Computed values

- orthorhombic BaSm₂O₄ (space group Pnma, orthorhombic): DFT-r2SCAN volume per atom 16.6 Å³ per atom